Calculated properties

We ran SevenNet-l3i5 (machine-learned potential) on MgNbCu₄ (F-43m) and found that its bulk modulus is 127 GPa. When In₂Al₂As₃Bi (Pmm2) is calculated with LDA (remark: doubtful: it includes the strain energy of another functional's geometry), the formation energy per atom is -0.19 eV atom⁻¹. When W₄Ag (I4/mmm) is calculated with LDA (remark: doubtful: it includes the strain energy of another functional's geometry), the formation energy per atom is 0.46 eV atom⁻¹. When InAl3P2Sb2 (Amm2) is calculated with LDA (remark: doubtful: the gap is so narrow that the bands may be inverted), the hole conductivity effective mass (directional harmonic mean) is 0.150 m_e.